Computed values

[r2SCAN] Ti2CO in P6_3/mmc: elastic shear modulus = 144 GPa, modulus of elasticity in tension = 361 GPa
[r²SCAN+rVV10] CoSbTe in Pmn2_1: E_f = -0.20 eV per atom
[PBE] MnRhSb in P4/nmm: magnetic moment per atom = 1.22 μB per atom [measured: MnRhSb (C1_b half-Heusler, F-43m): saturation moment per atom 1.21 μB]
[r²SCAN+rVV10] PaUO4Cl2 in P21/m: elastic shear modulus = 33 GPa, modulus of elasticity in tension = 83 GPa
[HSE06] NiMnF4 in P-42_1m: theoretical band gap = 4.92 eV
[HSE06] K2CuAuCl6 in P21: theoretical min. direct gap = 1.51 eV
[r2SCAN] AgNiF3 in Cmcm: magnetic moment per atom = 0.00 μB per atom
[r2SCAN] W3MnB4 in Amm2: bulk modulus B = 311 GPa
[r²SCAN+rVV10] GdBiTe3 in R3m: E_f = -0.93 eV per atom
[r2SCAN] Li3AlTeO6 in C2 (remark: the crystal is unstable): upper limit of the electrochemical stability window vs. Li = 3.48 V, cathodic limit vs. Li = 3.12 V
[PBE] CsScO2 in Cmce: volume = 23.1 Å³/atom
[r2SCAN] U3Rh4Ge4 in Immm: maximum local magnetic moment = 2.28 μB, spontaneous magnetization = 0.00 T, magnitude of the spin polarization at the Fermi level = 0.0 %, energy change from FM to the most stable non-FM ordering = -18 meV per magnetic atom
[r2SCAN] KCuAu2S2 in C2/c: volume = 25.5 Å³/atom
[r²SCAN+U] Na2Mn2Cl3F3 in R32: density ρ = 2.93 g cm⁻³, decomposition energy (negative if stable) = 41 meV/atom
[HSE06+D3] Sr2CdBr6 in R-3m: E_f = -1.85 eV per atom
[r2SCAN] EuAu2Al2 in I4/mmm: density ρ = 9.50 g cm⁻³, decomposition energy (negative if stable) = 89 meV/atom, energy of cohesion = 3.89 eV per atom, total density of states (TDOS) at E_F = 0.63 per eV per atom